{"compound": "rutile O2Sn", "system": "-1.5% uniaxial strain along [001]", "method": "DFT-PBEsol", "lowest zone-center optical phonon frequency (negative if imaginary) [cm^-1]": 99.80}
{"compound": "InKP2S7", "space_group": "C2, monoclinic", "method": "MS2", "calculated minimum direct band gap [eV]": 2.650}
{"compound": "ordered W0.75Mo0.25O3", "space_group": "P4mm, tetragonal", "method": "DFT-PBE", "calculated energy band gap [eV]": 0.19}
{"compound": "IrZrP2", "space_group": "P4/nmm", "method": "DFT-r2SCAN", "density of states N(E) averaged over approximately EF ± 0.2 eV [states/eV per atom]": 0.409, "GH [GPa]": 66.00, "Young's modulus (Voigt–Reuss–Hill average) [GPa]": 175.1, "C11 [GPa]": 230.6, "C12 [GPa]": 186.8, "C13 [GPa]": 102.6}
{"compound": "L12 Pt3Y", "method": "DFT-PBE", "remark": "without LO-TO splitting", "ω_max(Γ) [cm^-1]": 195}
{"compound": "LuO7ScSi2", "space_group": "C2, monoclinic", "method": "DFT-PBE", "cell volume per atom [Å^3/atom]": 12.3}
{"compound": "AsB2Sb", "space_group": "Pm, monoclinic", "method": "HSE06@PBE", "calculated energy band gap [eV]": 1.28}
{"compound": "ClLiNiO6", "space_group": "P312, trigonal", "system": "+2% biaxial strain in the (11-20) plane", "method": "DFT-PBE", "conduction-band effective mass [mₑ]": 2.82}
{"compound": "CuBiS2", "space_group": "P3m1", "method": "SevenNet-l3i5 (machine-learned potential)", "formation energy from the elements [eV/atom]": -0.13, "experiment": "CuBiS2 (Pnma): formation enthalpy = -138.2 kJ/mol (298 K, EMF)"}
{"compound": "BiKNb2O6", "space_group": "Amm2, orthorhombic", "method": "SevenNet-l3i5 (machine-learned potential)", "remark": "without LO-TO splitting", "ω_max(Γ) [cm^-1]": 540}
{"compound": "O6Pb2TiZr", "space_group": "P4mm, tetragonal", "system": "-2% uniaxial strain along [110]", "method": "SCAN", "remark": "doubtful", "conduction-band effective mass [mₑ]": 0.88}
{"compound": "Cu3Ni3Sn2", "space_group": "Amm2, orthorhombic", "method": "MACE-MPA-0 (machine-learned potential)", "remark": "without LO-TO splitting", "ω_max(Γ) [cm^-1]": 217}